DFT results

Crystal, Functional, Remark, "Log10 of the backward rate constant in s⁻¹ (300 °C, per site at unit coverages)"
the reaction RuH(PF3)* → RuH* + PF3* on Ru(0001), harmonic transition-state theory on optB88-vdW//rev-vdW-DF2, "the same calculation in rev-vdW-DF2 missed its lab check on barriers; the barrier may be far too high, as the path may not begin at the reactant's lowest pose; the path may not begin at the reactant's pose; the saddle is mainly another motion than the bond's breaking", 8.3